crystal  symmetry  system  functional  remark  highest optical phonon frequency at Γ [cm^-1]
Ag1 Ga2 Sc2  P4/mbm  -  HSE06  without LO-TO splitting  273
Co3 Fe4 Pt2  Imm2  -  EAM (force field)  without LO-TO splitting  273
As1 C2 Mn4 Sn1  P6̄m2  -  PET-OMat-S (machine-learned potential)  not the ground state; without LO-TO splitting  560
NaBe4As3  P4/mmm  -  AM05  without LO-TO splitting  560
C₂₈H₁₆S₂  P2₁/c  1.5 GPa  PET-OMAD-S+D3(BJ) (machine-learned potential)  without LO-TO splitting  3155
S2 Te1 Y2  P3̄m1  -  PBEsol  without LO-TO splitting  290
Mo2 Ni7  C2/m  -  EAM (force field)  doubtful: it relaxed to a cell whose proportions differ from the given one's by over 8%; without LO-TO splitting  418
Co2CuIn2  I4/mmm  -  PET-OMat-S (machine-learned potential)  without LO-TO splitting  208
Cu1 F6 Ge1 Rb1  P312  -  r²SCAN  without LO-TO splitting  594
C₁₀H₁₀Cl₂HgN₆O₂  P1̄  4.5 GPa  rVV10  without LO-TO splitting  3380
Cd1 Ga1 In1 O4  R3m  at the lattice parameters of InGaZnO₄  PBEsol  without LO-TO splitting  708
Cu1 O7 Sc4  C2/m  -  MACE-MPA-0 (machine-learned potential)  without LO-TO splitting  653
Li3 Pd7  C2/m  -  PET-OMat-S (machine-learned potential)  without LO-TO splitting  366
Ni1 Pd1 Sn1  P4/nmm  -  PBEsol  without LO-TO splitting  242
Co5 Ge2 Ni2 Si2  P3m1  -  PET-OMat-S (machine-learned potential)  without LO-TO splitting  397
CrFe2Pt  I-4m2  -  SevenNet-l3i5 (machine-learned potential)  without LO-TO splitting  251
PbSr4O5  C2/m  -  PET-MAD-S 1.6 (machine-learned potential)  without LO-TO splitting  392
ZrTi2N  Cmmm  -  PBEsol  without LO-TO splitting  650
Al2 Ca3 Ga4  C2/m  -  PET-MAD-S 1.6 (machine-learned potential)  without LO-TO splitting  310
anti-CdCl2-type Cs₂O  -  -  r²SCAN+D3(BJ)  without LO-TO splitting  280
Co1 Nb1 Pt1 Ru1  Pmmm  -  PET-OMat-S (machine-learned potential)  without LO-TO splitting  214
YScSb  I4/mmm  -  PBEsol  without LO-TO splitting  244
Ta1 Ti4 W5  P4/mmm  -  PBEsol  without LO-TO splitting  277
Cd2 Hg3 Te5  I4̄m2  -  PBEsol  without LO-TO splitting  152
C₁₀H₁₈Br₂N₄S₂Sn  P1̄  2 GPa  r²SCAN+D3(BJ)  without LO-TO splitting  3423
UMn2Sn2  I4/mmm  -  PET-OMat-S (machine-learned potential)  not the ground state; doubtful: it relaxed to a cell whose proportions differ from the given one's by over 8%; without LO-TO splitting  217
Hf8 Si1  I4/mmm  -  MACE-MPA-0 (machine-learned potential)  without LO-TO splitting  206
Cd4 Mg4 S1 Se4 Te3  P1  -  PET-OMat-S (machine-learned potential)  without LO-TO splitting  290
B1 C3 Os2  Fmm2  -  r²SCAN  without LO-TO splitting  1373
Bi1 Cd1 I1  P2₁/m  -  r²SCAN+D3(BJ)  without LO-TO splitting  163
P1 Sb2 Sr3  P6̄2m  -  MACE-MPA-0 (machine-learned potential)  without LO-TO splitting  276
La3 Rh1 Te2  I4/mmm  -  PBEsol  without LO-TO splitting  150